formula, space group, case, method, remark, result
VLaO4, I41/a, "chlorine at the oxygen position (Cl_O), 12.5% Cl", LDA, -, calculated E_gap (HOMO-LUMO) 0.343 eV
PdCoLaSb2, P4/nmm, -, PBEsol, -, second-order elastic constant C33 177.2 GPa; second-order elastic constant C44 42.29 GPa; Poisson's ratio (Voigt–Reuss–Hill average) 0.330; longitudinal wave speed cL in a polycrystal 4.434 km/s; transverse acoustic velocity vT in polycrystalline form 2.232 km/s; Debye temperature (elastic) 272.6 K
FeLa2LiO6, R-3, -, DD-r2SCANH, not the ground state, calculated max. energy gap near EF 2.497 eV; calculated E_gap (HOMO-LUMO) 2.497 eV; maximum local spin moment 2.667 Bohr magnetons
Pd4VTi, C2/m, -, WC, -, D(E) averaged from about 0.4 eV below to about 0.4 eV above EF 0.861 states/eV per atom
Fe5S4, I4/m, -, PBEsol, -, D(E) averaged from about 0.4 eV below to about 0.4 eV above EF 0.896 states/eV per atom; spin polarization ratio near the Fermi energy 6.55 %; maximum local spin moment 0.945 Bohr magnetons
Ti2SiN, P63/mmc, -, HSE06, -, D(E) averaged from about 0.4 eV below to about 0.4 eV above EF 0.313 states/eV per atom
MgSr2S3, P-3m1, "neutral copper interstitial defect (Cu_i), 24-atom cell", r2SCAN, -, displacement d_max of the most displaced host atom 0.633 angstrom
InGa7PSb7, Cm, -, HSE06, -, calculated max. energy gap near EF 0.746 eV; calculated E_gap (HOMO-LUMO) 0.746 eV
SnAl5Cu3Ag6, Fmm2, -, rVV10, -, volume 17 Å³ per atom
AlPt2ScCa(100) surface, I-4m2, 12.5 Å film, r2SCAN+SOC, -, workfunction 3.4 eV
AuPt3La2Si4, P-4m2, "neutral platinum antisite on the silicon site (Pt_Si) (site 1 of 3), 30-atom cell", vdW-DF3-opt1, -, D(E) averaged from about 0.4 eV below to about 0.4 eV above EF 0.509 states/eV per atom
Ag5Hg4, I4/mmm, -, MACE-MPA-0 (machine-learned potential), -, volume 20 Å³ per atom